Calculated properties

amorphous Al0.6Ti0.4Ox was studied in r2SCAN+rVV10 (remark: a learned potential made the glass), where its density equals 3.542 g cm⁻³, its elastic modulus equals 145 GPa, its ⟨CN_cation⟩ equals 5.03, its average distance between bonded atoms equals 1.876 Å and its E_form equals -3.25 eV/atom.
Within r2SCAN+rVV10, amorphous TaYAlOx (Ta:Y:Al = 80:13:7) (remark: a learned potential made the glass) is found to have a density of 7.222 g cm⁻³, an elastic modulus of 91.4 GPa, a ⟨CN_cation⟩ of 5.71, an average distance between bonded atoms of 2.007 Å and an E_form of -3.15 eV/atom.
Within r2SCAN+rVV10, amorphous Sb–Te–Se (14 at.% Sb, 32 at.% Te and 54 at.% Se) (remark: a learned potential made the glass) is found to have a density of 5.138 g cm⁻³, an elastic modulus of 17.3 GPa, an average distance between bonded atoms of 2.633 Å and an E_form of 0.00885 eV/atom.
Within r2SCAN+rVV10, amorphous Hf0.65Ga0.35Ox (remark: a learned potential made the glass) is found to have a density of 8.218 g cm⁻³, an elastic modulus of 140 GPa, a ⟨CN_cation⟩ of 5.85, an average distance between bonded atoms of 2.054 Å and an E_form of -3.18 eV/atom.
amorphous Ge–Sb–Se (18 at.% Ge, 6 at.% Sb and 76 at.% Se) was studied in r2SCAN+rVV10 (remark: a learned potential made the glass), where its density equals 4.341 g cm⁻³, its elastic modulus equals 14.6 GPa, its average atomic coordination equals 2.43, its average distance between bonded atoms equals 2.414 Å and its E_form equals -0.116 eV/atom.
Within r2SCAN+rVV10, amorphous Ga–Sb–Te (14 at.% Ga, 25 at.% Sb and 61 at.% Te) (remark: a learned potential made the glass) is found to have a density of 5.675 g cm⁻³, an elastic modulus of 21.7 GPa, an average atomic coordination of 2.82, an average distance between bonded atoms of 2.801 Å and an E_form of -0.104 eV/atom.
amorphous Hf50Al37Ta13 oxide was studied in r2SCAN+rVV10 (remark: a learned potential made the glass), where its density equals 7.518 g cm⁻³, its elastic modulus equals 142 GPa, its ⟨CN_cation⟩ equals 5.75, its average distance between bonded atoms equals 2.002 Å and its E_form equals -3.45 eV/atom.
amorphous Si63Al28B9 oxynitride with 37% N was studied in r2SCAN+rVV10 (remark: a learned potential made the glass), where its density equals 2.735 g cm⁻³, its elastic modulus equals 137 GPa, its ⟨CN_cation⟩ equals 3.97, its average distance between bonded atoms equals 1.707 Å and its E_form equals -2.21 eV/atom.
Within r2SCAN+rVV10, amorphous zirconium tellurium oxide (Zr/(Zr+Te) = 0.17) (remark: a learned potential made the glass) is found to have a density of 5.436 g cm⁻³, an elastic modulus of 50.3 GPa, a ⟨CN_cation⟩ of 4.44, an average distance between bonded atoms of 1.998 Å and an E_form of -1.53 eV/atom.
Within r2SCAN+rVV10, amorphous ZrTaOx (Zr:Ta = 89:11) (remark: a learned potential made the glass) is found to have a density of 5.891 g cm⁻³, an elastic modulus of 135 GPa, a ⟨CN_cation⟩ of 6.57, an average distance between bonded atoms of 2.126 Å and an E_form of -3.58 eV/atom.
amorphous As–S (41 at.% As and 59 at.% S) was studied in a learned potential, where its density equals 3.002 g cm⁻³, its atomic density (N) equals 36.43 atoms/nm³ and its average coordination number Z equals 2.414.
amorphous Ge–Te–S (40 at.% Ge, 6 at.% Te and 54 at.% S) was studied in r2SCAN+rVV10 (remark: a learned potential made the glass), where its density equals 3.401 g cm⁻³, its elastic modulus equals 24.4 GPa, its average atomic coordination equals 2.76, its average distance between bonded atoms equals 2.310 Å and its E_form equals -0.212 eV/atom.
Within r2SCAN+rVV10, amorphous Ge–Sb–Te–Se (18 at.% Ge, 5 at.% Sb, 50 at.% Te and 27 at.% Se) (remark: a learned potential made the glass) is found to have a density of 5.099 g cm⁻³, an elastic modulus of 17.9 GPa, an average atomic coordination of 2.49, an average distance between bonded atoms of 2.611 Å and an E_form of -0.0281 eV/atom.
amorphous Ta0.63Hf0.24Si0.13Ox was studied in r2SCAN+rVV10 (remark: a learned potential made the glass), where its density equals 7.116 g cm⁻³, its elastic modulus equals 85.9 GPa, its ⟨CN_cation⟩ equals 5.47, its average distance between bonded atoms equals 1.956 Å and its E_form equals -3.15 eV/atom.
Within r2SCAN+rVV10, amorphous Al0.59Sr0.31Si0.1Ox (remark: a learned potential made the glass) is found to have a density of 3.405 g cm⁻³, an elastic modulus of 85.8 GPa, a ⟨CN_cation⟩ of 4.93, an average distance between bonded atoms of 2.120 Å and an E_form of -3.25 eV/atom.
amorphous silicon zirconium oxynitride (Si0.89Zr0.11O0.332N1.112) was studied in r2SCAN+rVV10 (remark: a learned potential made the glass), where its density equals 3.269 g cm⁻³, its elastic modulus equals 202 GPa, its ⟨CN_cation⟩ equals 4.23, its average distance between bonded atoms equals 1.794 Å and its E_form equals -1.51 eV/atom.